Calculated properties

r2SCAN meta-GGA run on alpha-Zn3P2 [P42/nmc] finished: first moment of the normalized zinc partial phonon density of states = 125 cm⁻¹, first moment of the normalized phosphorus partial phonon density of states = 275 cm⁻¹
r2SCAN meta-GGA run on dihydroxyaluminum sodium carbonate [Imma] finished: first moment of the normalized sodium partial phonon density of states = 177 cm⁻¹, first moment of the normalized aluminum partial phonon density of states = 433 cm⁻¹, first moment of the normalized hydrogen partial phonon density of states = 1704 cm⁻¹, first moment of the normalized carbon partial phonon density of states = 1017 cm⁻¹, first moment of the normalized oxygen partial phonon density of states = 519 cm⁻¹
r2SCAN meta-GGA run on scandium dioxide [C2/m] finished: first moment of the normalized scandium partial phonon density of states = 294 cm⁻¹, first moment of the normalized oxygen partial phonon density of states = 457 cm⁻¹
r2SCAN meta-GGA run on Sr₃CaIr₂O₉ [P2₁/c] finished: first moment of the normalized strontium partial phonon density of states = 123 cm⁻¹, first moment of the normalized calcium partial phonon density of states = 275 cm⁻¹, first moment of the normalized iridium partial phonon density of states = 196 cm⁻¹, first moment of the normalized oxygen partial phonon density of states = 399 cm⁻¹
r2SCAN meta-GGA run on Ba₆Ru₃O₁₄ [P3] finished: first moment of the normalized barium partial phonon density of states = 97 cm⁻¹, first moment of the normalized ruthenium partial phonon density of states = 219 cm⁻¹, first moment of the normalized oxygen partial phonon density of states = 351 cm⁻¹
r2SCAN meta-GGA run on CaB2O2(OH)4 [C2/c] finished: first moment of the normalized calcium partial phonon density of states = 199 cm⁻¹, first moment of the normalized hydrogen partial phonon density of states = 1727 cm⁻¹, first moment of the normalized boron partial phonon density of states = 854 cm⁻¹, first moment of the normalized oxygen partial phonon density of states = 518 cm⁻¹
r2SCAN meta-GGA run on CaPdF₄ [I4/mcm] finished: first moment of the normalized calcium partial phonon density of states = 217 cm⁻¹, first moment of the normalized palladium partial phonon density of states = 192 cm⁻¹, first moment of the normalized fluorine partial phonon density of states = 298 cm⁻¹
r²SCAN+U run on NiGeF₆ [R-3] finished: first moment of the normalized nickel partial phonon density of states = 230 cm⁻¹, first moment of the normalized germanium partial phonon density of states = 318 cm⁻¹, first moment of the normalized fluorine partial phonon density of states = 347 cm⁻¹